crystal	symmetry	system	theory	result
β-Ga2O3	C2/m	Be on Ga's site next to interstitial H, charge +1, spin 1/2, on the Ga site with 4 O at a mean 1.84 Å, about C1 symmetry, nucleus: Be with 4 O at 1.58 to 1.79 Å, part of the defect, 1.73 Å from the atom with the most spin	PBEsol on HSE06 geometries	⁹Be Fermi contact parameter 1.90 MHz; axial component b of the beryllium-9 hyperfine tensor (A∥ = A_iso + 2b) -0.87 MHz; ⁹Be quadrupole coupling constant -0.75 MHz; net unpaired spin inside the atomic Voronoi polyhedron -0.004 electrons
cubic diamond (carbon)	-	O_{C}-Be_{C} pair, charge +1, spin 1/2, about Cs symmetry, nucleus: Be with 3 C at 1.63 to 1.75 Å and 1 O at 1.64 Å, part of the defect, 1.75 Å from the atom with the most spin	HSE06	⁹Be Fermi contact parameter 3.68 MHz; axial component b of the beryllium-9 hyperfine tensor (A∥ = A_iso + 2b) -3.93 MHz; ⁹Be quadrupole coupling constant -2.03 MHz; EFG asymmetry parameter η 0.44; net unpaired spin inside the atomic Voronoi polyhedron 0.114 electrons; atomic s spin population ρs (PAW sphere) -0.001 electrons